{"formula": "(11-20) trigonal Mg2CdZnO4 surface", "sg": "P3m1", "case": "film thickness 6.7 Å", "xc": "HSE06@PBE", "electron affinity [eV]": 4.0}
{"formula": "Zn4Se2TeS", "sg": "I-42m", "case": "(100) surface, 5.7 Å film", "xc": "WC", "electron affinity [eV]": 3.7}
{"formula": "(010) monoclinic Ge2SSe surface", "sg": "Cm", "case": "film thickness 9.6 Å", "xc": "DFT (PBEsol)", "electron affinity [eV]": 4.2}
{"formula": "h-MgO", "sg": "P63/mmc", "case": "(10-10) surface, 15.2 Å film", "expt.": "MgO (Fm-3m): electron affinity = 1 eV", "xc": "DFT (PBE)", "electron affinity [eV]": 2.2}